Simulation summary

RPBE//r2SCAN+rVV10 gives the reaction HF(g) → F(surface) + 1/2 H2(g) on initially bare Ag(111), after adsorbing 13.9 F per nm² (0.86 nm² cell) (remark: r2SCAN+rVV10 missed its lab check; a rebuilt layer, which a real surface needn't reach) a mean reaction energy (from zero up to this coverage) of 0.74 eV.
optB86b-vdW on r2SCAN geometries gives a Ta dopant on a Hf site in HfC (#225) (remark: not checked against measurements) a solution energy (against bulk Ta and bulk Hf) of 0.33 eV.
binary-encounter-Bethe (BEB) theory on G0W0 levels//ωB97X-D3(BJ) predicts that gaseous AsH2(NMe2) (name: (dimethylamino)arsine) (remark: not checked against measurements) has an electron-impact ionization rate coefficient (Maxwellian electrons, kT = 2 eV) of 4.6e-16 m³/s, an electron-impact ionization rate coefficient (Maxwellian electrons, kT = 3 eV) of 3.3e-15 m³/s, an electron-impact ionization rate coefficient (Maxwellian electrons, kT = 5 eV) of 2e-14 m³/s and an electron-impact ionization rate coefficient (Maxwellian electrons, kT = 10 eV) of 9.9e-14 m³/s.
HSE gives a C dopant on an O site in ordered Hf0.5Zr0.5O2 (#7) (O site, 1 Hf + 2 Zr neighbours at a mean 2.11 Å, net moment 1 μB at charge +1 and 0 μB at charge 0, metastable form at charge +1) (remark: one charge is never the lowest (negative U); the host also self-traps holes; such values missed their lab check) an emission width at 0 K (hole capture at charge 0) of 0.52 eV.
RPBE on rescaled rev-vdW-DF2 geometries gives interstitial O in the Ru(10-11) subsurface (adsorbate density 4.5 O nm⁻² (3/cell), lowest-energy position of the weakest-bound atom for depths from 2.15 to 4.3 Å, remaining adsorbates on the surface) (remark: the same calculation in rev-vdW-DF2 missed its lab check on pure metals) an energy relative to O on the surface of 3.90 eV.
r²SCAN predicts that one impact of a neutral 25 eV Cl atom on HfO2(-111) (monoclinic, fluorinated, 18.3 F/nm²) (θi = 0°, b = 1.14 Å from F at +1.0 Å and 1.30 Å from Hf at −0.5 Å relative to the top, T_slab = 0 K) (remark: not checked against measurements; one trajectory, not a mean; too near zero to tell its sign) has a lasting energy change (of the relaxed slab and whatever left it, at rest, over the untouched slab and the free projectile) of -0.01 eV.
r2SCAN+rVV10 gives the band of the Hf-O stretch of OH bonded to Hf and O (mixed with the skeletal bend at O bonded to Hf and O; one mode per cell) at the reacting site after the step O-HfCl3* + H2O2 → O-HfCl2(OOH)* + HCl (earlier: HfCl4 binds at O-H and loses Cl as HCl) on α-cristobalite SiO2(101) with 4.9 single silanols per nm² (1.6 nm² cell) (remark: such values missed their lab check in r2SCAN+rVV10; the product may have lower forms; less sure, as it couples to atoms that were held) a harmonic wavenumber of 312 cm-1 and a harmonic wavenumber with D in place of H of 304 cm-1.
HSE predicts that an In atom (bonded to 4 O at 2.02 to 2.19 Å and 1 N at 2.28 Å; bonded to the added N; 0.1 Å into the amorphous InGaZnO4 from the interface) at an O vacancy with added N (charge +1; 0.3 Å into the amorphous InGaZnO4 from the interface) in a stack of amorphous SiO2 on an amorphous InGaZnO4 substrate (remark: one small model of the interface; includes a wider rearrangement of the stack) has an intrinsic-atomic-orbital (IAO) charge of In (ground state) of 1.21 e.
ωB97M-V//ωB97X-D3(BJ) predicts that the gas-phase ion-pair formation e⁻ + HfBr(NMe2) → HfBr⁻ + NMe2⁺ (rearranged) + e⁻ (remark: not checked against measurements; the spin-orbit correction may lower a closed shell slightly too much) has a thermochemical threshold energy at 0 K of 9.27 eV.
r2SCAN ΔSCF on r2SCAN+rVV10 geometries gives a surface Al atom (bonded to 3 N, and to Co of the adsorbate; level with the adsorbate-free surface's top heavy atom) beside intact adsorbed CoCp(CO)2 on bare, unpassivated (10-10) AlN (surface coverage 1.08 nm⁻²) (remark: its lab check passed, but had no case like this) a core-level Al 2p3/2 binding-energy shift (relative to the substrate's own line) of 0.26 eV, an initial-state part of the Al 2p3/2 shift (relative to the substrate's own line) of 0.46 eV and a final-state (screening) part of the Al 2p3/2 shift (relative to the substrate's own line) of -0.20 eV.
r²SCAN gives a Mg dopant on a Ge site in α-quartz GeO2 (magnetic moment 4 μB in charge state +2 and 3 μB in charge state +1, metastable configuration in charge states +2 and +1) (remark: the same atoms are lower as another defect; one charge would lose its carrier to a band) a mass-weighted displacement ΔQ between the charge states (+2/+1) of 2.71 amu^½ Å and a largest displacement of an atom between the charge states (+2/+1) of 0.17 Å.
rev-vdW-DF2 predicts that Ir(CH2CHCHCH2)Cp adsorbed on Ir(111) precovered with 7.4 O per nm² (surface cell area 1.61 nm²) (remark: this method missed its lab check on clean surfaces) has a formation energy (against Ir(CH2CHCHCH2)Cp(g)) of -1.13 eV and a change in adsorption energy from the clean surface (positive if weaker) of -0.12 eV.
ωB97M-V/C-PCM//B3LYP-D4 gives aqueous HF plus HCl cleavage of the Si-O bond at Si(OH)2-O in the strained SiO2 ring model Si(OH)2O(SiH2O) (reactants plus 3 explicit H2O, preformed etchant complex conc. 1 M, associative mechanism) (remark: this method missed its lab check; a structure keeps a stray imaginary mode) a Gibbs energy of the intermediate relative to the separated reactants (adduct, 25 °C) of -17.9 kJ/mol.
transition-state theory on r2SCAN on r2SCAN+rVV10 geometries gives one He atom in a-TiSi2O6 (remark: not checked against measurements; a learned potential made the glass; uncertain by an order of magnitude or more; a real film may be far more permeable) a log10 of the permeability in mol/(m s Pa) (dilute gas, 25 °C, median over 5 cells) of -18.6, a log10 of the permeability in mol/(m s Pa) (dilute gas, 200 °C, median over 5 cells) of -16.5, a log10 of the permeability in mol/(m s Pa) (dilute gas, 400 °C, median over 5 cells) of -15.5 and a log10 of the permeability in mol/(m s Pa) (dilute gas, 900 °C, median over 5 cells) of -14.4.
rev-vdW-DF2 on r2SCAN+rVV10 geometries gives the reaction Si-O + HBr → Si-Br + H-O of one molecule with one Si-O bond in amorphous HfSiO4 (at one 1.61 Å bond picked for a low transition state, with the attacked Si bonded to 4 O, and the leaving O to 1 Si and 1 Hf at an angle of 109° to the bond) (remark: the same calculation in r2SCAN+rVV10 missed its lab check on reaction energies; a learned potential made the glass; other bonds change too; the search is unsure in glasses with a metal; the attacked bond doesn't fully break) a reaction energy (from the free gas and the empty glass, negative if favourable) of 0.31 eV.
HSE06 on r2SCAN+rVV10 geometries predicts that antipolar orthorhombic (Pbca) HfO2 co-doped with 9.38 cat.% Sc and 9.38 cat.% P (no applied stress, one SQS realization with cell contents Hf26Sc3P3O64) (remark: not checked against measurements) has a calculated band gap (counting any defect levels) of 5.5 eV.